Simulation summary

the 3rd TS of In-P scission in InP wet etching (etchant HBr, water solvent, cluster model In(OH)2(H2O)-PH2) (3 further explicit waters, etchant at 1 mol/L, its parts already together, a path on which the metal first binds the new group; at this point: In-P breaks) was studied in B3LYP-D4/C-PCM, where its In(central)–P(leaving) bond length equals 3.634 angstrom and its magnitude of the unstable-mode frequency equals 53 1/cm.
the third first-order saddle point in the H2O2-driven aqueous oxidation of the In-P bond of the InP cluster model In(OH)2(H2O)-PH2 (2 further explicit waters, etchant at 1 mol/L, multistep oxidation; at this point: 2 H transfers) was studied in B3LYP-D4/C-PCM, where its In(central)–P(leaving) bond length equals 2.549 angstrom and its magnitude of the unstable-mode frequency equals 744 1/cm.